Simulation summary

| compound | system | functional | mean length of its Si-Si bonds to the surface (before the kick) [Å] | mean Si-H bond length within the group (before the kick) [Å] | total QTAIM charge of the group prior to recoil [e] |
|---|---|---|---|---|---|
| p(2×2)-reconstructed Si(100) slab (initially adsorbate-free, tilted dimers) with H added at a surface density of 10.2 nm⁻² | recoil ejection of SiH2 from the surface, T = 0 K, supercell area 1.18 nm², outward normal recoil of the whole SiH2 species, with its Si atom 1.27 Å deeper than the topmost atom and 2 Si–Si bonds to the surface | r²SCAN | 2.35 | 1.49 | -0.02 |